SrAuIn (P-6m2) was studied in r²SCAN, where its resistivity times mean free path along worst axis equals 14.8 ×10⁻¹⁶ Ω m². Within r²SCAN, RbPbCu2F8 (No. 82) is found to have a nearest neighbours (Cu–F) of 1.78 Å, a nearest neighbours (Pb–F) of 2.44 Å and a nearest neighbours (Rb–F) of 2.88 Å.